First-principles data

When EtSH adsorbed on α-cristobalite SiO2(101) with 2.4 OSiMe3 and 2.4 OH per nm² (coverage 0.61 per nm², intact) is calculated with rev-vdW-DF2//r²SCAN+rVV10 (remark: not checked against measurements; one of several forms of this termination), the E_slab+ads − E_slab − E_ads,free is -0.47 eV.